Computed values

With DFT-r2SCAN, we obtain for Al16Pt7Zr6 [Fm-3m, no. 225] a phonon cutoff frequency of 411 cm⁻¹, a DOS-weighted average phonon frequency ω_av of 221 cm⁻¹, a θ_D (from mean phonon frequency) of 424 K, a width of the largest phonon bandgap of 17 cm⁻¹, a vibrational energy at 0 K of 41.1 meV atom⁻¹ and a c_v at 298 K of 0.276 J g⁻¹ K⁻¹.
With r2SCAN+rVV10, we obtain for Ni3P2Se8 [P-3m1, no. 164] a phonon cutoff frequency of 545 cm⁻¹, a highest LO phonon frequency at Γ of 545 cm⁻¹, a DOS-weighted average phonon frequency ω_av of 191 cm⁻¹, a θ_D (from mean phonon frequency) of 367 K, a width of the largest phonon bandgap of 130 cm⁻¹ and a vibrational energy at 0 K of 35.6 meV atom⁻¹.
Calculations on Mg5BaAs4 [P-3m1, no. 164] with DFT-r2SCAN yield a phonon cutoff frequency of 334 cm⁻¹, a highest LO phonon frequency at Γ of 303 cm⁻¹, a DOS-weighted average phonon frequency ω_av of 174 cm⁻¹, a θ_D (from mean phonon frequency) of 335 K, a width of the largest phonon bandgap of 0 cm⁻¹ and a vibrational energy at 0 K of 32.4 meV atom⁻¹.
With r2SCAN+rVV10, we obtain for Bi3Sc4Te [Cmmm, no. 65] a phonon cutoff frequency of 227 cm⁻¹, a DOS-weighted average phonon frequency ω_av of 132 cm⁻¹, a θ_D (from mean phonon frequency) of 253 K, a width of the largest phonon bandgap of 29 cm⁻¹, a vibrational energy at 0 K of 24.5 meV atom⁻¹ and a c_v at 298 K of 0.205 J g⁻¹ K⁻¹.